{"compound": "MgO (magnesium oxide)", "space_group": "Fm-3m", "system": "Cr dopant on a Mg site (Cr(Mg)), charge +2, spin 1, about C2h symmetry, nucleus: Cr with 6 O at 1.92 to 1.99 Å, part of the defect and with the most spin", "method": "r2SCAN on HSE06 geometries", "remark": "not checked against measurements", "nuclear quadrupole coupling e²qQ/h of ⁵³Cr [MHz]": 29.7}
{"compound": "wurtzite GaN", "space_group": "P63mc", "system": "Cr on Ga's site, charge -1, spin 2, about C3v symmetry, nucleus: Cr with 4 N at 2.02 to 2.10 Å, part of the defect and with the most spin", "method": "hybrid DFT (HSE06)", "remark": "not checked against measurements", "nuclear quadrupole coupling e²qQ/h of ⁵³Cr [MHz]": -47.1, "quadrupolar asymmetry parameter ηQ": 0.00}
{"compound": "wurtzite aluminum nitride", "space_group": "P6_3mc", "system": "Cr dopant on an Al site (Cr(Al)), charge +1, spin 1, about C3v symmetry, nucleus: Cr with 4 N at 1.86 to 1.89 Å, part of the defect and with the most spin", "method": "r2SCAN on HSE06 geometries", "remark": "not checked against measurements", "nuclear quadrupole coupling e²qQ/h of ⁵³Cr [MHz]": -0.81}